Calculated properties

Ru₃UB₂ in P6/mmm
functional: PET-OMat-S (machine-learned potential)
formation energy: -0.4 eV per atom

Fe₂VC in Pna2₁, uniaxial strain ∥ [100]: -0.75%
functional: DFT (r2SCAN)
remark: doubtful
net magnetic moment: 0.9 μB per atom

NbHf₃C₃N in Amm2
functional: DFT (r2SCAN)
formation energy: -1.3 eV per atom

WV₂CrN₄ in P6̄m2, uniaxial strain ∥ [0001]: +3%
functional: PET-OMat-S (machine-learned potential)
volume: 9 Å³ per atom